With r2SCAN+rVV10, we obtain for Fm-3m SrTe(100) on P-4m2 CdZnTe2(100) [zincblende (110)], fit 2 a work of separation of 0.309 J/m², a shortest distance across of 2.96 Å and an interface dipole of -1.09 eV.
Calculations on Pt2B(0001) [P63/mmc] with a Hf(0001) [P63/mmc] overlayer with r2SCAN+rVV10 yield a work of separation of 5.15 J/m², a shortest distance across of 2.59 Å and a contact potential of -1.00 eV.
With r2SCAN+rVV10, we obtain for BaSnO3(110) [Pm-3m] with a CdS(110) [F-43m] overlayer, coincidence cell 3 a work of separation of 0.694 J/m², a shortest distance across of 1.64 Å and an interface dipole of 0.322 eV.
Calculations on Au(111) [Fm-3m] with a SrPd5(0001) [P6/mmm] overlayer with r2SCAN+rVV10 yield a work of separation of 2.87 J/m², a shortest distance across of 2.64 Å and a contact potential of -0.0961 eV.
With r2SCAN+rVV10, we obtain for F-43m TmNiSb(110) on R-3m Sr2NI(10-14) a work of separation of 0.851 J/m², a shortest distance across of 2.21 Å and an interface dipole of 1.28 eV.
With r2SCAN+rVV10, we obtain for Bi2Ru2O7(110) [Fd-3m] with a TbHg(110) [Pm-3m] overlayer a work of separation of 4.52 J/m², a shortest distance across of 2.07 Å and a contact potential of -0.982 eV.
With r2SCAN+rVV10, we obtain for Fm-3m Cu(111) on R-3m NaTlO2(10-14) (remark: this method failed a lab check: work of separation) a work of separation of 1.45 J/m².
Calculations on CdTe(110) [F-43m] with a MoP2(021) [Cmc21] overlayer with r2SCAN+rVV10 (remark: this method failed a lab check: work of separation) yield a work of separation of 0.913 J/m².
Calculations on V3Si(100) [Pm-3n] with a TiN(100) [Fm-3m] overlayer with r2SCAN+rVV10 yield a work of separation of 2.60 J/m², a shortest distance across of 1.93 Å and a contact potential of -0.898 eV.
Calculations on Sr3GaN3(0001) [P63/m] with an Ag(111) [Fm-3m] overlayer with r2SCAN+rVV10 (remark: this method failed a lab check: work of separation) yield a work of separation of 1.12 J/m².
With r2SCAN+rVV10, we obtain for Pt(100) [Fm-3m] with a Ca(100) [Fm-3m] overlayer a work of separation of 3.79 J/m², a shortest distance across of 2.88 Å and a contact potential of -2.95 eV.
With r2SCAN+rVV10, we obtain for the interface between Sn(100) and MgO(110) (rock salt type) (remark: this method failed a lab check: a work of adhesion's change between two substrates) a work of separation of 0.970 J/m², a work of adhesion (at most twice the metal's surface energy) of 0.970 J/m² and a contact angle of 50.7 degrees. Experiment gives Sn on MgO a work of adhesion of 0.084 J/m² (single crystal, (111) face, 873 K, liquid metal, from contact angle).
With r2SCAN+rVV10, we obtain for TmMg(100) [Pm-3m] with a NiSb(10-11) [P63/mmc] overlayer a work of separation of 3.72 J/m², a shortest distance across of 2.60 Å and a contact potential of 1.27 eV.
With r2SCAN+rVV10, we obtain for P21/m V2O5(001) on I-42d ZnSnSb2(101) a work of separation of 0.704 J/m², a shortest distance across of 1.89 Å and an interface dipole of 2.56 eV.
Calculations on Ta3N5(110) [Cmcm] with a ZrB2(11-20) [P6/mmm] overlayer with r2SCAN+rVV10 (remark: this method failed a lab check: work of separation) yield a work of separation of 3.70 J/m².
Calculations on P4/mmm TiAl(001) on Fm-3m PbSe(100) with r2SCAN+rVV10 (remark: this method failed a lab check: work of separation) yield a work of separation of 2.86 J/m².